r2SCAN meta-GGA run on Ir diffusion in the Rh bulk (remark: this method missed its lab check) finished: ΔE_sub of Ir relative to the most stable Ir state there = 0.00 eV, energy of the Ir_Rh–v_Rh pair above the most favourable Ir configuration there = 1.78 eV